* (111) facet of In2O3 in the bixbyite structure, hydroxylated to 3.4 bridging OH per nm², In atom (in C2H6InO3; bonded to 2 C, and to 2 O of the surface) of the adsorbed product of the step O-InMe2* + O3 → O-InMe(CH2-OOOH)* (earlier: InMe3 binds at O-H and loses Me as CH4), adsorption density 0.56 nm⁻²: PBEsol ΔSCF on r2SCAN+rVV10 geometries (remark: its lab check passed, but had no case like this; the product may have lower forms) core-level In 3d5/2 binding-energy shift (relative to the substrate's own line) 0.99 eV